[HSE06 + transition-state theory with r²SCAN prefactors] interstitial hydrogen in amorphous indium gallium zinc oxide (In:Ga:Zn = 1:2:1), 171-atom sample no. 5 (remark: a learned potential made the glass; the activation energy is too high, to judge by measurements; the highest saddle's energy is only estimated): log10 of the defect's diffusivity in cm²/s (charge +1, at 100 °C) = -16.0, log10 of the defect's diffusivity in cm²/s (charge +1, at 200 °C) = -12.9, log10 of the defect's diffusivity in cm²/s (charge +1, at 300 °C) = -10.9, log10 of the defect's diffusivity in cm²/s (charge +1, at 400 °C) = -9.5
[DD-PBE0 + transition-state theory with r²SCAN prefactors] interstitial hydrogen in amorphous indium titanium oxide (In:Ti = 5:1), 155-atom sample no. 6 (remark: a learned potential made the glass; the activation energy is too high, to judge by measurements on In-Ga-Zn oxides): log10 of the defect's diffusivity in cm²/s (charge +1, at 100 °C) = -18.8, log10 of the defect's diffusivity in cm²/s (charge +1, at 200 °C) = -15.0, log10 of the defect's diffusivity in cm²/s (charge +1, at 300 °C) = -12.5, log10 of the defect's diffusivity in cm²/s (charge +1, at 400 °C) = -10.8
[DD-PBE0 + transition-state theory with r²SCAN prefactors] interstitial hydrogen in amorphous indium gallium magnesium oxide (In:Ga:Mg = 1:1:1), 154-atom sample no. 3 (remark: a learned potential made the glass; the activation energy is too high, to judge by measurements on In-Ga-Zn oxides): log10 of the defect's diffusivity in cm²/s (at 100 °C, Fermi level at the conduction band minimum, with trapping at charge -1) = -26.5, log10 of the defect's diffusivity in cm²/s (at 200 °C, Fermi level at the conduction band minimum, with trapping at charge -1) = -21.0, log10 of the defect's diffusivity in cm²/s (at 300 °C, Fermi level at the conduction band minimum, with trapping at charge -1) = -17.5, log10 of the defect's diffusivity in cm²/s (at 400 °C, Fermi level at the conduction band minimum, with trapping at charge -1) = -15.0
[DD-PBE0 + transition-state theory with r²SCAN prefactors] interstitial hydrogen in amorphous indium hafnium zinc oxide (In:Hf:Zn = 3:1:2), 145-atom sample no. 1 (remark: a learned potential made the glass; the activation energy is too high, to judge by measurements on In-Ga-Zn oxides): log10 of the defect's diffusivity in cm²/s (charge +1, at 100 °C) = -17.1, log10 of the defect's diffusivity in cm²/s (charge +1, at 200 °C) = -13.8, log10 of the defect's diffusivity in cm²/s (charge +1, at 300 °C) = -11.8, log10 of the defect's diffusivity in cm²/s (charge +1, at 400 °C) = -10.3